First-principles data

Y<sub>3</sub>ZnSi<sub>2</sub> (space group No. 62) was studied in r2SCAN meta-GGA, where its energy of the cheapest swap of two unlike atoms equals 0.61 eV.
The (110) facet of CaAl<sub>4</sub> (space group No. 139) was studied in r2SCAN meta-GGA, where its work function equals 3.93 eV.
ErSF (space group No. 129) was studied in r2SCAN meta-GGA, where its formation energy equals -3.35 eV per atom.
Within r2SCAN+rVV10, the (001) facet of YZrRu<sub>2</sub> (space group No. 123) is found to have a work function of 2.63 eV.
Within r2SCAN meta-GGA, TlMo<sub>3</sub>Se<sub>3</sub> (space group No. 176) is found to have a formation energy of -0.59 eV per atom.
The (0001) facet of Mg<sub>3</sub>WO<sub>6</sub> (space group No. 146) was studied in r2SCAN+rVV10, where its surface energy equals 1.22 J/m².
La<sub>5</sub>Tl<sub>2</sub>Bi<sub>2</sub> (space group No. 64) was studied in r2SCAN meta-GGA, where its bulk modulus equals 47 GPa.
A dilute V impurity in Ti<sub>5</sub>Al<sub>2</sub>C<sub>3</sub> MAX phase was studied in r2SCAN meta-GGA, where its heat of solution of V equals -0.23 eV, its heat of solution of V at saturation equals 0.03 eV and its change of volume by one atom of V equals -4.0 Å³.
Within a hydrogen-like model (on r2SCAN+rVV10's band mass), Hf-site As (As<sub>Hf</sub>) in hafnium diselenide (HfSe<sub>2</sub>) (space group No. 164) (remark: a hydrogen-like estimate) is found to have a defect's acceptor level by HSE06, above the valence-band top of 0.01 eV and a defect's deepest level by HSE06, from the nearer band edge of 0.01 eV.
K2NiF4-type K<sub>2</sub>MgF<sub>4</sub> was studied in TDDFT on the F centre (PBE0, in an embedded cluster), where its mean energy of the F centre's absorption band by TDDFT equals 3.72 eV, its photon energy of the lowest part of the F centre's band by TDDFT equals 3.58 eV and its splitting of the F centre's band by TDDFT equals 0.43 eV.
DyCrO3 (space group Pnma) was studied in r2SCAN meta-GGA, where its density equals 8.02 g/cm³ and its energy above competing phases equals -69 meV/atom. In experiments on it, the density is 7850 kg/m³.
Within B3LYP, Y<sub>8</sub>TiV<sub>7</sub>O<sub>32</sub> (space group No. 82) is found to have a volume of 12.2 Å³ per atom.